Ni2HfGe (space group #194) | DFT-r2SCAN | lightness in the CIE L*a*b* color space: 72 | color coordinate a*: 0.00 | b* value: 4 | C* (CIELAB color): 4
WPd4Pt (space group #10) | DFT-r2SCAN | lightness in the CIE L*a*b* color space: 86 | color coordinate a*: 1 | b* value: 1 | C* (CIELAB color): 1
Ba2BiTe4 (space group #12) | r2SCAN+rVV10 | lightness in the CIE L*a*b* color space: 73 | color coordinate a*: 0.00 | b* value: 12 | C* (CIELAB color): 12
SrAgTe2Se4 (space group I-42m) | r2SCAN+rVV10 | lightness in the CIE L*a*b* color space: 76 | color coordinate a*: 0.00 | b* value: 9 | C* (CIELAB color): 9
BaMgBiSb (space group #139) | r2SCAN+rVV10 | lightness in the CIE L*a*b* color space: 57 | color coordinate a*: -2 | b* value: -12 | C* (CIELAB color): 12
Ti4ZnAlC2 (space group #187) | DFT-r2SCAN | lightness in the CIE L*a*b* color space: 71 | color coordinate a*: 2 | b* value: -4 | C* (CIELAB color): 5
NiPd2Te4 (space group #12) | DFT-r2SCAN | lightness in the CIE L*a*b* color space: 85 | color coordinate a*: 0.00 | b* value: 7 | C* (CIELAB color): 7
Li4Ga (space group #166) | DFT-r2SCAN | lightness in the CIE L*a*b* color space: 88 | color coordinate a*: -4 | b* value: 32 | C* (CIELAB color): 32
CaIn6Sn (space group #123) | DFT-r2SCAN | lightness in the CIE L*a*b* color space: 93 | color coordinate a*: 0.00 | b* value: 0.00 | C* (CIELAB color): 1
Y3PdAl5 (space group P-62m) | DFT-r2SCAN | lightness in the CIE L*a*b* color space: 78 | color coordinate a*: -1 | b* value: 1 | C* (CIELAB color): 2
Ca6RhAu5 (space group #71) | DFT-r2SCAN | lightness in the CIE L*a*b* color space: 84 | color coordinate a*: -3 | b* value: 20 | C* (CIELAB color): 20
Pd6ZnAs2 (space group C2/m) | DFT-r2SCAN | lightness in the CIE L*a*b* color space: 81 | color coordinate a*: 1 | b* value: 8 | C* (CIELAB color): 8